Simulation summary

* TaRhGa(10-13) (P6_3/mmc): r2SCAN work function Φ 4.4 eV
* Ru5Ir4(100) (I4/mmm): r2SCAN work function Φ 4.8 eV
* La4GeSe3(105) (I4/mmm): PBEsol work function Φ 2.7 eV
* Mn3Ni5(221) (Cmmm): r2SCAN work function Φ 4.7 eV
* YAl(210) (Pm-3m): r2SCAN work function Φ 3.4 eV
* Pd3Cu2(105) (P4/mmm): r2SCAN work function Φ 5.1 eV
* Sc4AsSe3(102) (Pmmm): r2SCAN+rVV10 work function Φ 3.2 eV
* La4AgTe3(10-1) (P2/c): r2SCAN+rVV10 work function Φ 3.0 eV
* Nb2W3 (I4/mmm), (215) surface: r2SCAN work function Φ 4.0 eV
* Mg4Al (C2/m), (51-2) surface: r2SCAN+rVV10 work function Φ 3.8 eV
* MnPt5(010) (Cmmm): r2SCAN work function Φ 5.5 eV
* Ta3W2(112) (I4/mmm): PBEsol work function Φ 4.4 eV
* ScCu3 (I4/mmm), (100) surface: r2SCAN work function Φ 3.7 eV
* InTi4N3(10-12) (P6_3/mmc): r2SCAN work function Φ 3.3 eV
* Gd3Zn11(001) (Immm): r2SCAN work function Φ 3.3 eV
* Fe8Ni(30-2) (C2/m): r2SCAN work function Φ 4.1 eV
* NbSi(112) (Cmcm): r2SCAN+rVV10 work function Φ 4.2 eV
* Zr3ZnO (Cmcm), (010) surface: LDA work function Φ 3.8 eV
* Sc5Te8 (C2/m), (11-1) surface: r2SCAN work function Φ 5.5 eV
* DyMn2Si2(116) (I4/mmm): r2SCAN work function Φ 3.8 eV
* FeNi5Al2(221) (Cmmm): r2SCAN work function Φ 4.9 eV
* MgNi2Sb(10-11) (P6_3/mmc), no spin: r2SCAN work function Φ 4.0 eV
* Tb11Ni4In9(110) (Cmmm), no spin: r2SCAN work function Φ 3.4 eV
* zirconium silicon telluride(001) (P4/nmm): r2SCAN work function Φ 4.9 eV
* Er3CuAl3Si2(10-10) (P-62m): r2SCAN work function Φ 3.0 eV
* Zr8C2N3(20-1) (C2/m): r2SCAN work function Φ 3.4 eV
* Ni5Pd4(411) (I4/mmm): r2SCAN work function Φ 4.6 eV
* CaNbN2(10-14) (R-3m): r2SCAN work function Φ 2.1 eV
* Heusler ScAu2Al(331): r2SCAN+rVV10 work function Φ 4.4 eV
* NaLiW4O12 (Amm2), (100) surface: r2SCAN work function Φ 3.6 eV
* Pd12Au6Sn(0001) (R-3): r2SCAN work function Φ 5.2 eV
* FeSi-type TcSi(100): r2SCAN work function Φ 4.5 eV